Q: What does PET-OMAD-S (machine-learned potential) give for AuZn2Ga [R3m]?
A: The formation enthalpy is -0.08 eV per atom.

Q: What does PBEsol+DMFT give for Al2ZnNiSr [I4mm] (cell parameters taken from SrPtZnAl2)?
A: The largest persistent d-electron local moment in the paramagnet is 0.056 Bohr magnetons, the max. instantaneous d moment is 0.928 Bohr magnetons and the mass enhancement factor is 1.093.

Task: estimate the r²SCAN result for BeK2Rb2AsP [R3m].
Answer: lattice constant a 5.696 Å, unit cell dimension c 26.51 Å, density 2.435 g/cm^3, mean nearest-neighbour distance 2.837 Å, distance from phosphorus to the closest atom in its first coordination shell 1.980 Å and longest P bond length in the first coordination shell 1.980 Å

Task: estimate the TASK result for Li2ScRhO4 [P2/m].
Answer: directional harmonic mean hole mass ⟨1/m_h*⟩⁻¹ 2.053 m_e

Q: What does r²SCAN give for ordered Mg0.6Zn0.4Se [R-3m]?
A: The volume is 19.8 Å3/atom.

Q: What does HSE06 give for RhV [Cmmm] (ε_[001] = +0.8%, uniaxial)?
A: The lowest zone-center optical phonon frequency (negative if imaginary) is 154.3 cm-1.

Task: estimate the HSE06 result for CdCu2GeS3Te [Cm] (remark: doubtful: it includes the strain energy of another functional's geometry).
Answer: formation enthalpy -0.43 eV per atom

Q: What does HISS give for NiRh2MgC [P4/mmm]?
A: The calculated band-gap energy is 0.00 eV.

Task: estimate the r²SCAN result for ordered Hg0.5Zn0.5Se [Pmc21] (cell parameters taken from HgCdSe2) (remark: without LO-TO splitting).
Answer: maximum zone-center phonon frequency (no LO-TO splitting) 175 cm-1

Task: estimate the PBEsol result for CrHfN [P4/nmm].
Answer: calculated band-gap energy 0.00 eV

Q: What does evGW0@r2SCAN give for CdPbAg2Cl6 [R3]?
A: The calculated band-gap energy is 4.79 eV.

Task: estimate the r2SCAN+rVV10 result for TaWS3Se [P3m1].
Answer: electronic DOS in a window of about ±0.2 eV centered on the Fermi energy 0.404 states/eV per atom

Task: estimate the PET-MAD-S 1.6 (machine-learned potential) result for Hf6W3PdAu2 [Cmmm].
Answer: polycrystalline transverse sound velocity 1.883 km s⁻¹ and Debye temperature Θ_D from the average sound velocity 237.3 K

Task: estimate the HSE06 result for SnBaNaK [F-43m] (remark: doubtful: it includes the strain energy of another functional's geometry).
Answer: formation enthalpy -0.33 eV per atom

Task: estimate the r²SCAN result for Hf3Si4C7 [R3m].
Answer: ⟨ε_∞⟩ 10.53 and n_∞ (orientational average) 3.244

Task: estimate the r²SCAN result for Ga2Ru3Mn [P-3m1].
Answer: calculated band-gap energy 0.00 eV